Calculated properties

crystal	space group	case	theory	remark	result
orthorhombic Lu₂Mo₃O₁₂	-	P in an interstitial position	r²SCAN	with the framework broken	binding energy of a single interstitial P atom -2.48 eV
Sc-Ir-Zn compound Sc₃Ir₄Zn	P4/mmm	-	LDA	-	theoretical density 13.35 g/cm3; energy relative to the most stable decomposition products 0 meV atom⁻¹; N(EF) 0.26 per eV per atom